DFT results

Calculations on Ba3Y2O6 (space group Cmce) with r²SCAN+rVV10 yield a net spin moment of 0.00 Bohr magnetons per atom.
With r²SCAN+U, we obtain for Fe7(BP4O16)(PO4)4 (space group P1) (remark: the magnetic order is undecided) a net spin moment of 0.10 Bohr magnetons per atom.
With vdW-DF3-opt2, we obtain for Pd2Se3 (space group Pmmn) a net spin moment of 0.00 Bohr magnetons per atom.
With r²SCAN+rVV10, we obtain for NaScSe2 (space group R-3m) a net spin moment of 0.00 Bohr magnetons per atom.